With r2SCAN+rVV10, we obtain for In4SbSe3 in I4/mmm a colour CIELAB (L*) of 67, a colour CIELAB (a*) of 2, a colour CIELAB (b*) of -8 and a colour CIELAB (C*) of 8.
Calculations on Ti4Rh5Zn in P4/mmm with r²SCAN yield a colour CIELAB (L*) of 73, a colour CIELAB (a*) of -1, a colour CIELAB (b*) of -4 and a colour CIELAB (C*) of 4.
With r²SCAN, we obtain for orthorhombic Al5Ag5Ba2 in Pmmm a colour CIELAB (L*) of 82, a colour CIELAB (a*) of -1, a colour CIELAB (b*) of 2 and a colour CIELAB (C*) of 2.
Calculations on orthorhombic RhRuMgCe in Pmmm with r²SCAN yield a colour CIELAB (L*) of 79, a colour CIELAB (a*) of 0.00, a colour CIELAB (b*) of 1 and a colour CIELAB (C*) of 2.
With r²SCAN, we obtain for tetragonal ZrLaAsO in P4/nmm a colour CIELAB (L*) of 62, a colour CIELAB (a*) of -1, a colour CIELAB (b*) of -5 and a colour CIELAB (C*) of 5.
Calculations on tetragonal Bi2Pt7CaP2 in I4/mmm with r²SCAN yield a colour CIELAB (L*) of 82, a colour CIELAB (a*) of -1, a colour CIELAB (b*) of 1 and a colour CIELAB (C*) of 1.
With r²SCAN, we obtain for hexagonal Al3Ir2NiZr3 in P-62m a colour CIELAB (L*) of 79, a colour CIELAB (a*) of -5, a colour CIELAB (b*) of 3 and a colour CIELAB (C*) of 6.
With r²SCAN, we obtain for Sc2Cu4Ga3 in Cmce a colour CIELAB (L*) of 79, a colour CIELAB (a*) of 4, a colour CIELAB (b*) of 11 and a colour CIELAB (C*) of 11.